| compound | symmetry | system | functional | remark | result |
|---|---|---|---|---|---|
| vanadium pentoxide (001) grown on indium antimonide (110) | - | - | r²SCAN+rVV10 with HSE06 band edges | - | valence band discontinuity ΔE_v (positive if higher in the film) -2.58 eV; conduction band discontinuity ΔE_c (positive if higher in the film) 0.167 eV |
| titanium carbide (100)/gallium telluride monolayer contact | - | - | r²SCAN+rVV10 with HSE06 band edges | this method failed a lab check: a barrier's change between two contacts, against spectra | n-SBH 0.926 eV; p-SBH 1.20 eV |
| germanium disulfide (001) grown on sodium hydride (100) | - | - | r²SCAN+rVV10 with HSE06 band edges | - | valence band discontinuity ΔE_v (positive if higher in the film) -1.96 eV; conduction band discontinuity ΔE_c (positive if higher in the film) -3.40 eV |
| Cu(001) on YF3(111) (β-YF3 structure) | - | - | r²SCAN+rVV10 | this method failed a lab check: a work of adhesion's change between two substrates | work of separation 0.590 J m-2; W_adh (upper limit 2 × metal surface energy) 0.590 J m-2; θ_c 135 deg |
| P63/mmc V2AlC(10-10) on Pm-3m FeRh(110) | - | - | r²SCAN+rVV10 | - | work of separation 3.03 J m-2; d_min (film–substrate) 2.42 Å; interfacial contact potential -0.476 eV |
| Er-Mg-Ga compound Er₂MgGa₂ | P4/mbm | partner: GaN(10-10), face: (2 1 1) | r²SCAN | - | r²SCAN work of adhesion W_ad with GaN(10−10) 2.38 J m-2 |
| cubic germanium telluride (110) grown on calcium cyanamide (01-12) | - | - | r²SCAN+rVV10 with HSE06 band edges | - | valence band discontinuity ΔE_v (positive if higher in the film) 1.63 eV; conduction band discontinuity ΔE_c (positive if higher in the film) -2.94 eV |
| I4/mcm V5Si3(100) on P3121 Te(10-10) | - | - | r²SCAN+rVV10 | this method failed a lab check: work of separation | work of separation 3.10 J m-2 |